Computed values

Calculations on NbMoIr2Co4 (Amm2, #38) with DFT (PBEsol) yield a longitudinal sound velocity v_l (polycrystalline) of 6.138 km/s, a v_t (polycrystal) of 3.401 km/s and a Debye temperature (elastic) of 485.9 K. With SevenNet-0 (machine-learned potential), we obtain for VReFe4 (F-43m) a longitudinal sound velocity v_l (polycrystalline) of 6.413 km/s, a v_t (polycrystal) of 2.697 km/s and a Debye temperature (elastic) of 405.7 K. Calculations on Na9NTe3 (Pm-3m) with PET-MAD-S 1.6 (machine-learned potential) yield a longitudinal sound velocity v_l (polycrystalline) of 3.811 km/s, a v_t (polycrystal) of 2.272 km/s and a Debye temperature (elastic) of 254.7 K. Calculations on TiFe4Ir (F-43m, #216) with DFT (PBEsol) yield a longitudinal sound velocity v_l (polycrystalline) of 5.847 km/s, a v_t (polycrystal) of 3.224 km/s and a Debye temperature (elastic) of 469.0 K. With PET-OMat-S (machine-learned potential), we obtain for NiAl2 (Fm-3m, #225) (constrained to the NiSi2 lattice) a longitudinal sound velocity v_l (polycrystalline) of 7.336 km/s, a v_t (polycrystal) of 2.857 km/s and a Debye temperature (elastic) of 406.7 K. Calculations on FeGa (Pm-3m, #221) with PET-OMat-S (machine-learned potential) yield a longitudinal sound velocity v_l (polycrystalline) of 5.283 km/s, a v_t (polycrystal) of 2.554 km/s and a Debye temperature (elastic) of 372.0 K. Calculations on Co7Al (Fm-3m, #225) with MEAM (force field) yield a longitudinal sound velocity v_l (polycrystalline) of 6.254 km/s, a v_t (polycrystal) of 3.049 km/s and a Debye temperature (elastic) of 446.3 K. With GFN1-xTB (tight binding), we obtain for PtTi7 (Fm-3m, #225) a longitudinal sound velocity v_l (polycrystalline) of 6.102 km/s, a v_t (polycrystal) of 3.081 km/s and a Debye temperature (elastic) of 394.9 K. With HSE12, we obtain for MnCo2Al (Fm-3m, #225) (remark: doubtful) a longitudinal sound velocity v_l (polycrystalline) of 5.728 km/s, a v_t (polycrystal) of 3.440 km/s and a Debye temperature (elastic) of 472.6 K. With DFT (PBEsol), we obtain for CsCN (Cc, #9) (at 0.5 GPa) (remark: doubtful) a longitudinal sound velocity v_l (polycrystalline) of 2.556 km/s, a v_t (polycrystal) of 1.083 km/s and a Debye temperature (elastic) of 118.2 K. Calculations on Cr2FeGa (F-43m) with PET-OMat-S (machine-learned potential) yield a longitudinal sound velocity v_l (polycrystalline) of 5.396 km/s, a v_t (polycrystal) of 2.949 km/s and a Debye temperature (elastic) of 426.9 K. With MACE-MPA-0 (machine-learned potential), we obtain for K2NbRuO6 (Fm-3m, #225) a longitudinal sound velocity v_l (polycrystalline) of 7.464 km/s, a v_t (polycrystal) of 4.144 km/s and a Debye temperature (elastic) of 587.6 K. With MACE-MPA-0 (machine-learned potential), we obtain for Rh3Au (Pm-3m, #221) a longitudinal sound velocity v_l (polycrystalline) of 4.826 km/s, a v_t (polycrystal) of 2.533 km/s and a Debye temperature (elastic) of 342.0 K. With HSE06 hybrid DFT, we obtain for NbRuCoAl (Pmmm) a longitudinal sound velocity v_l (polycrystalline) of 6.415 km/s, a v_t (polycrystal) of 3.591 km/s and a Debye temperature (elastic) of 492.9 K. Calculations on Cu3IrGa8 (Pm-3m, #221) with r2SCAN meta-GGA yield a longitudinal sound velocity v_l (polycrystalline) of 4.289 km/s, a v_t (polycrystal) of 2.059 km/s and a Debye temperature (elastic) of 272.7 K. With DFT (PBEsol), we obtain for TaZnAl2 (I-4m2, #119) a longitudinal sound velocity v_l (polycrystalline) of 5.598 km/s, a v_t (polycrystal) of 3.305 km/s and a Debye temperature (elastic) of 438.7 K. Calculations on TiMnCo4 (F-43m) with MACE-MPA-0 (machine-learned potential) yield a longitudinal sound velocity v_l (polycrystalline) of 5.812 km/s, a v_t (polycrystal) of 3.054 km/s and a Debye temperature (elastic) of 440.6 K. Calculations on La3Cu4Ge4 (I-43m, #217) with SevenNet-l3i5 (machine-learned potential) yield a longitudinal sound velocity v_l (polycrystalline) of 3.779 km/s, a v_t (polycrystal) of 1.765 km/s and a Debye temperature (elastic) of 218.0 K. Calculations on Pb2NbIrO6 (Fm-3m) with SevenNet-l3i5 (machine-learned potential) yield a longitudinal sound velocity v_l (polycrystalline) of 5.371 km/s, a v_t (polycrystal) of 2.537 km/s and a Debye temperature (elastic) of 358.1 K. Calculations on BaMnAl6 (P4/mmm, #123) with r2SCAN meta-GGA yield a longitudinal sound velocity v_l (polycrystalline) of 5.148 km/s, a v_t (polycrystal) of 2.601 km/s and a Debye temperature (elastic) of 314.4 K. With MACE-MPA-0 (machine-learned potential), we obtain for Ag (Fm-3m, #225) a longitudinal sound velocity v_l (polycrystalline) of 3.437 km/s, a v_t (polycrystal) of 1.624 km/s and a Debye temperature (elastic) of 207.6 K. When Ag (Fm-3m) is measured, the longitudinal speed of sound is 3.7 km/s (isotropic material), the transverse speed of sound is 1.656 km/s (298 K, quasi-isotropic) and the Debye temperature is 215 K (fcc). With PET-OMAD-S (machine-learned potential), we obtain for MgZrCu4 (F-43m) a longitudinal sound velocity v_l (polycrystalline) of 5.167 km/s, a v_t (polycrystal) of 2.808 km/s and a Debye temperature (elastic) of 386.2 K. Calculations on WRu2Zn (Fm-3m, #225) with MACE-MPA-0 (machine-learned potential) yield a longitudinal sound velocity v_l (polycrystalline) of 5.847 km/s, a v_t (polycrystal) of 2.857 km/s and a Debye temperature (elastic) of 393.1 K. Calculations on Cs2NaGaBr6 (Fm-3m, #225) with PET-MAD-S 1.6+D3(BJ) (machine-learned potential) yield a longitudinal sound velocity v_l (polycrystalline) of 2.968 km/s, a v_t (polycrystal) of 1.722 km/s and a Debye temperature (elastic) of 179.7 K. Calculations on MgRuIrSn (F-43m, #216) with MACE-MPA-0 (machine-learned potential) yield a longitudinal sound velocity v_l (polycrystalline) of 4.912 km/s, a v_t (polycrystal) of 2.610 km/s and a Debye temperature (elastic) of 344.9 K. With CHGNet 0.3.0 (machine-learned potential), we obtain for CsCl-type ReAl (constrained to the MnAl lattice) a longitudinal sound velocity v_l (polycrystalline) of 6.386 km/s, a v_t (polycrystal) of 2.577 km/s and a Debye temperature (elastic) of 370.4 K. Calculations on TiTaFeRh (F-43m, #216) with MACE-MPA-0 (machine-learned potential) yield a longitudinal sound velocity v_l (polycrystalline) of 4.715 km/s, a v_t (polycrystal) of 1.963 km/s and a Debye temperature (elastic) of 268.9 K. With PET-OMat-S (machine-learned potential), we obtain for TaAu3 (Pm-3m, #221) a longitudinal sound velocity v_l (polycrystalline) of 3.125 km/s, a v_t (polycrystal) of 1.041 km/s and a Debye temperature (elastic) of 134.0 K. Calculations on CrCo3 (Pm-3m, #221) with MACE-MPA-0 (machine-learned potential) yield a longitudinal sound velocity v_l (polycrystalline) of 6.457 km/s, a v_t (polycrystal) of 3.760 km/s and a Debye temperature (elastic) of 559.2 K. With DFT (PBEsol), we obtain for Ir2RhCo4Ni (P4/mmm, #123) a longitudinal sound velocity v_l (polycrystalline) of 5.667 km/s, a v_t (polycrystal) of 3.314 km/s and a Debye temperature (elastic) of 482.6 K. With PET-OMat-S+D3(BJ) (machine-learned potential), we obtain for Ag2HfTeO6 (Fm-3m, #225) a longitudinal sound velocity v_l (polycrystalline) of 5.934 km/s, a v_t (polycrystal) of 3.144 km/s and a Debye temperature (elastic) of 449.4 K. With PET-OMAD-S (machine-learned potential), we obtain for LaLi5 (F-43m) a longitudinal sound velocity v_l (polycrystalline) of 3.230 km/s, a v_t (polycrystal) of 1.457 km/s and a Debye temperature (elastic) of 169.4 K.